Crystal & Symmetry & Functional & Result \\
\hline
C22H12N2 & P2_1/c & r2SCAN+rVV10 & mean Bader charge (C) 0.08 e; mean Bader charge (H) 0.07 e; mean Bader charge (N) -1.30 e \\
AlZn2PdSr & Imm2 & DFT-r2SCAN & mean Bader basin volume (Sr) 18.9 Å³; mean Bader basin volume (Pd) 28.2 Å³; mean Bader basin volume (Zn) 20.0 Å³; mean Bader basin volume (Al) 13.9 Å³ \\